{"compound": "GeS", "space_group": "Imma, No. 74", "system": "at 3 GPa", "method": "PBEsol+D3(BJ)+SOC", "density of states N(E) averaged over approximately EF ± 0.2 eV [states/eV per atom]": 0.044}
{"compound": "BaSc4Ga5", "space_group": "P4/mmm, No. 123", "method": "AM05", "remark": "doubtful", "density of states N(E) averaged over approximately EF ± 0.2 eV [states/eV per atom]": 0.558}
{"compound": "CsKTl2Pb2", "space_group": "P4mm, No. 99", "method": "DFT (LDA)", "remark": "doubtful: the k-mesh, or the interpolation on it, may be too coarse", "density of states N(E) averaged over approximately EF ± 0.2 eV [states/eV per atom]": 0.390}
{"compound": "Ti3VS6", "space_group": "R-3", "method": "PBEsol+SOC", "density of states N(E) averaged over approximately EF ± 0.2 eV [states/eV per atom]": 0.578, "max. atomic spin moment ms [μ_B]": 1.485, "highest atom-resolved orbital moment mL in absolute value [μ_B]": 0.032}
{"compound": "MnCo2Pt5Ni2", "space_group": "P2/m, No. 10", "method": "PBEsol+SOC", "density of states N(E) averaged over approximately EF ± 0.2 eV [states/eV per atom]": 1.123, "max. atomic spin moment ms [μ_B]": 3.412, "highest atom-resolved orbital moment mL in absolute value [μ_B]": 0.081}
{"compound": "ZrCoZn5", "space_group": "P4/mmm, No. 123", "system": "-1.6% biaxial strain in the (001) plane", "method": "SCAN+rVV10", "density of states N(E) averaged over approximately EF ± 0.2 eV [states/eV per atom]": 0.663}
{"compound": "V2Al", "space_group": "I4/mmm", "method": "DFT (LDA)", "density of states N(E) averaged over approximately EF ± 0.2 eV [states/eV per atom]": 0.908, "average band velocity magnitude at EF [10⁵ m/s]": 2.852}
{"compound": "bcc Rb", "method": "PBEsol+D3", "density of states N(E) averaged over approximately EF ± 0.2 eV [states/eV per atom]": 0.886, "average band velocity magnitude at EF [10⁵ m/s]": 7.293, "G_Hill [GPa]": 1.33, "E_VRH [GPa]": 3.55, "single-crystal elastic constant C11 [GPa]": 4.22, "single-crystal elastic constant C12 [GPa]": 3.17, "measured": "shear modulus 0.912 GPa (bcc (A2)), Young's modulus 2.35 GPa (bcc), C11 2.96 GPa (bcc), C12 2.5 GPa (bcc, 298 K)"}
{"compound": "Ga3BiTe2", "space_group": "I4/mmm", "method": "AM05", "density of states N(E) averaged over approximately EF ± 0.2 eV [states/eV per atom]": 0.361}
{"compound": "Ba2Fe3O5", "space_group": "Cmmm, No. 65", "system": "on the lattice of Ba2Cu3O5", "method": "DFT (PBEsol)", "density of states N(E) averaged over approximately EF ± 0.2 eV [states/eV per atom]": 0.727, "spin polarization near the Fermi level [%]": -67.35, "max. atomic spin moment ms [μ_B]": 3.042}
{"compound": "Sc4TaCd5", "space_group": "P4/mmm, No. 123", "method": "rev-vdW-DF2", "density of states N(E) averaged over approximately EF ± 0.2 eV [states/eV per atom]": 0.978}
{"compound": "1T-NbS2", "system": "at 0.5 GPa", "method": "HSE06+D3(BJ)", "density of states N(E) averaged over approximately EF ± 0.2 eV [states/eV per atom]": 0.423, "average band velocity magnitude at EF [10⁵ m/s]": 6.037}
{"compound": "Mn3Ir", "space_group": "I4/mmm, No. 139", "system": "+1.2% biaxial strain in the (001) plane", "method": "DFT (r2SCAN)", "remark": "doubtful", "density of states N(E) averaged over approximately EF ± 0.2 eV [states/eV per atom]": 0.774, "spin polarization near the Fermi level [%]": -16.15, "max. atomic spin moment ms [μ_B]": 3.149, "measured": "unstrained Mn3Ir (phase not stated): ordered moment 2.6 μB (for Mn)"}
{"compound": "TaCo2B4", "space_group": "Immm", "method": "WC", "density of states N(E) averaged over approximately EF ± 0.2 eV [states/eV per atom]": 0.272}
{"compound": "ZrSeTe", "space_group": "Immm, No. 71", "system": "at 4.5 GPa", "method": "HSE06+D3(BJ)", "density of states N(E) averaged over approximately EF ± 0.2 eV [states/eV per atom]": 0.474}
{"compound": "GdYP2", "space_group": "R-3m, No. 166", "system": "+2.4% biaxial strain in the (0001) plane, other dimensions held", "method": "DFT (r2SCAN)", "density of states N(E) averaged over approximately EF ± 0.2 eV [states/eV per atom]": 0.069, "spin polarization near the Fermi level [%]": 39.37, "max. atomic spin moment ms [μ_B]": 6.792}
{"compound": "Zr2RuGe2", "space_group": "P4/mbm, No. 127", "method": "AM05", "density of states N(E) averaged over approximately EF ± 0.2 eV [states/eV per atom]": 0.346}
{"compound": "TiAgGa", "space_group": "P6_3/mmc, No. 194", "method": "DFT (PBEsol)", "density of states N(E) averaged over approximately EF ± 0.2 eV [states/eV per atom]": 0.894}
{"compound": "V3Mo2Cr4", "space_group": "P-3m1", "system": "+4.5% shear strain between [1-100] and [11-20]", "method": "DFT (r2SCAN)", "density of states N(E) averaged over approximately EF ± 0.2 eV [states/eV per atom]": 0.552, "E_strained − E_unstrained [meV atom⁻¹]": 7.204, "shear stress [GPa]": 4.052}
{"compound": "V5MnFe4", "space_group": "P4/mmm, No. 123", "system": "+3% biaxial strain in the (001) plane, other dimensions held", "method": "MGGAC", "remark": "doubtful", "density of states N(E) averaged over approximately EF ± 0.2 eV [states/eV per atom]": 0.774, "spin polarization near the Fermi level [%]": 27.17, "max. atomic spin moment ms [μ_B]": 2.476}
{"compound": "Fe5Pt3", "space_group": "I-4m2, No. 119", "system": "at 1.5 GPa", "method": "MS1", "density of states N(E) averaged over approximately EF ± 0.2 eV [states/eV per atom]": 0.631, "spin polarization near the Fermi level [%]": -61.89, "max. atomic spin moment ms [μ_B]": 3.116}
{"compound": "LaNiBi2", "space_group": "P4/nmm, No. 129", "method": "rMS-RPBEl", "density of states N(E) averaged over approximately EF ± 0.2 eV [states/eV per atom]": 0.659}
{"compound": "Ca2Pd3AgIn4", "space_group": "P-4m2, No. 115", "method": "optB88-vdW", "remark": "doubtful", "density of states N(E) averaged over approximately EF ± 0.2 eV [states/eV per atom]": 0.469}
{"compound": "TaPt3", "space_group": "I4/mmm, No. 139", "method": "hybrid DFT (HSE06)", "density of states N(E) averaged over approximately EF ± 0.2 eV [states/eV per atom]": 0.229, "G_Hill [GPa]": 121.2, "E_VRH [GPa]": 318.7, "single-crystal elastic constant C11 [GPa]": 407.2, "single-crystal elastic constant C12 [GPa]": 257.1, "single-crystal elastic constant C13 [GPa]": 214.1}
{"compound": "Ru2CoCu5", "space_group": "P3m1, No. 156", "method": "vdW-DF-C09", "density of states N(E) averaged over approximately EF ± 0.2 eV [states/eV per atom]": 0.899, "spin polarization near the Fermi level [%]": -9.88, "max. atomic spin moment ms [μ_B]": 1.205}
{"compound": "SrRu2Ga5", "space_group": "Immm, No. 71", "system": "+1.5% shear strain between [010] and [100]", "method": "DFT (r2SCAN)", "density of states N(E) averaged over approximately EF ± 0.2 eV [states/eV per atom]": 0.502, "E_strained − E_unstrained [meV atom⁻¹]": 0.569, "shear stress [GPa]": 0.651}
{"compound": "Mn3Si2", "space_group": "R-3m, No. 166", "method": "DFT (r2SCAN)", "density of states N(E) averaged over approximately EF ± 0.2 eV [states/eV per atom]": 0.579, "spin polarization near the Fermi level [%]": 14.10, "max. atomic spin moment ms [μ_B]": 1.800}
{"compound": "Ti2RuSi2", "space_group": "P4/mbm, No. 127", "system": "-0.8% uniaxial strain along [100]", "method": "DFT (r2SCAN)", "density of states N(E) averaged over approximately EF ± 0.2 eV [states/eV per atom]": 0.538, "E_strained − E_unstrained [meV atom⁻¹]": 0.731, "uniaxial stress (+ tensile, − compressive) [GPa]": -1.995}
{"compound": "WTe3", "space_group": "Cmcm, No. 63", "system": "+5.4% shear strain between [001] and [100]", "method": "r²SCAN+rVV10", "density of states N(E) averaged over approximately EF ± 0.2 eV [states/eV per atom]": 0.370, "E_strained − E_unstrained [meV atom⁻¹]": 14.42, "shear stress [GPa]": 3.298}
{"compound": "cubic perovskite BaBiO3", "method": "DFT (LDA)", "density of states N(E) averaged over approximately EF ± 0.2 eV [states/eV per atom]": 0.156}
{"compound": "Pd3In4", "space_group": "R-3m, No. 166", "method": "vdW-DF2", "density of states N(E) averaged over approximately EF ± 0.2 eV [states/eV per atom]": 0.455}
{"compound": "LiNbPt2", "space_group": "P4/mmm, No. 123", "system": "+2% biaxial strain in the (001) plane, other dimensions held", "method": "BEEF-vdW", "density of states N(E) averaged over approximately EF ± 0.2 eV [states/eV per atom]": 0.668, "average band velocity magnitude at EF [10⁵ m/s]": 4.848, "E_strained − E_unstrained [meV atom⁻¹]": 11.38, "mean biaxial stress (tension positive) [GPa]": 5.139}